Formula & Symmetry & System & Theory & Remark & Result \\
\hline
ScHf5N6 & C2/m & aluminum at an interstitial site & DFT-r2SCAN & with one N atom pushed out of its site, with the framework broken & binding energy of a single interstitial Al atom -8.93 eV \\
platinum monoboride (PtB) & R-3m & aluminum at an interstitial site & DFT-r2SCAN & with the framework broken & binding energy of a single interstitial Al atom -0.04 eV \\
β-NaFeO2-type magnesium tin nitride & - & aluminum at an interstitial site & DFT-r2SCAN & may include the filling of a band, with the framework broken & binding energy of a single interstitial Al atom -3.07 eV \\
ordered CdTe0.5Se0.5 & P-4m2 & aluminum at an interstitial site & DFT-r2SCAN & - & binding energy of a single interstitial Al atom -2.75 eV; single-Al insertion potential -0.92 V; V(host + one Al atom) − V(host) 25.7 Å^3; ΔM_tot of the cell on adding one Al atom 0.00 μ_B \\